AuAg3 (R-3m) was studied in PET-OMAD-S (machine-learned potential), where its E_f equals -0.02 eV/atom.
LaAlSc2O6 (P4/mmm) was studied in PBEsol, where its E_f equals -2.59 eV/atom.
AlInN2 (P4/mmm) was studied in PBEsol, where its E_f equals -0.35 eV/atom.
Within optB88-vdW, ScV2N2Br (P-6m2) is found to have an E_f of -1.12 eV/atom.
A sheet of BiScSeTe2 was studied in PBE, where its E_f equals -0.79 eV/atom.
BaPb2Sb2 (Cmc21) was studied in SCAN (remark: doubtful: it includes the strain energy of another functional's geometry), where its E_f equals -0.46 eV/atom.
Within PBE, Sr2TiSnO6 (I4/m) (remark: doubtful: it includes the strain energy of another functional's geometry) is found to have an E_f of -2.59 eV/atom.
Within MACE-MPA-0 (machine-learned potential), Ag3Ni3Sn2 (P-6m2) is found to have an E_f of 0.06 eV/atom.